At the GGA-PBEsol level, Ta2RuCo2Ni3 (space group Amm2) shows a formation energy referenced to the Cmmm phases of Ta₂RuCo₅ and Ta₂RuNi₅ of -1.671 meV atom⁻¹, a Hill-averaged Poisson ratio of 0.291, a longitudinal sound speed in the polycrystalline material of 5.739 km/s, an isotropic aggregate VS of 3.115 km/s and a Debye temperature ΘD from the average sound velocity of 449.2 K.